Computed values

Q: What does optB86b-vdW give for ordered Zr0.5Ti0.5Cu (space group Amm2) (+1.6% biaxial strain in (100), no Poisson relaxation)?
A: The density of electronic states g(E) within roughly 0.2 eV on either side of the Fermi level is 1.200 states/eV per atom and the Fermi-surface average of v_F is 1.889 10⁵ m/s.

Task: estimate the r2SCAN meta-GGA result for α-thallium (+1% biaxial strain in (0001), no Poisson relaxation).
Answer: density of electronic states g(E) within roughly 0.2 eV on either side of the Fermi level 0.419 states/eV per atom, Fermi-surface average of v_F 11.06 10⁵ m/s, elastic strain energy 1.061 meV/atom and mean in-plane stress σ_∥ (positive = tensile) 0.642 GPa

Task: estimate the optB88-vdW result for ScHf2Nb (space group Pmm2) (-1.5% biaxial strain in the (001) plane).
Answer: density of electronic states g(E) within roughly 0.2 eV on either side of the Fermi level 0.984 states/eV per atom and Fermi-surface average of v_F 2.835 10⁵ m/s

Q: What does DFT (PBE) give for a 2D sheet of ZrSnSe3Te (in-plane strain: +3%, biaxial)?
A: The density of electronic states g(E) within roughly 0.2 eV on either side of the Fermi level is 0.186 states/eV per atom.

Task: estimate the DFT-LDA result for Hf2Rh (space group I4/mcm).
Answer: density of electronic states g(E) within roughly 0.2 eV on either side of the Fermi level 1.175 states/eV per atom

Q: What does vdW-DF-cx give for KLaPt2Sb2 (space group Pmm2) (-1% biaxial strain in the (001) plane)?
A: The density of electronic states g(E) within roughly 0.2 eV on either side of the Fermi level is 0.558 states/eV per atom.

Task: estimate the DFT (PBEsol) result for RuCuNb2 (space group P4/mmm).
Answer: density of electronic states g(E) within roughly 0.2 eV on either side of the Fermi level 0.791 states/eV per atom, Fermi-surface average of v_F 3.315 10⁵ m/s, isotropic shear modulus μ (Hill approximation) 53.78 GPa, E_VRH 148.6 GPa, elastic constant C11 269.7 GPa and elastic constant C12 174.8 GPa

Task: estimate the PBE+SOC result for ordered PdSe0.5Te0.5 (space group P-6m2) ((0001)-plane biaxial strain: -1%).
Answer: density of electronic states g(E) within roughly 0.2 eV on either side of the Fermi level 0.546 states/eV per atom